Computed values

compound & space group & method & remark & energy of mixing from Ag2In3Sn3 and Ag2Ga3Sn3 in the C222 structure [meV/atom] \\
\hline
Ag$_{2}$In$_{2}$GaSn$_{3}$ & C222, no. 21 & PBEsol & doubtful: the cell and its end members may not have kept one structure & 6.734 \\